Calculations on substitutional Zr at the Sc site 0.2 Å below the Al/Sc-terminated Al3Sc(111) surface with rev-vdW-DF2 yield a height of Zr relative to the top atomic plane of the clean surface of -0.34 Å, a shift of Zr from its lattice site of 0.10 Å, a shortest d(Zr–Al) of 2.78 Å, a Bader charge of the zirconium atom of 0.76 e and a maximum host-atom displacement of 0.03 Å.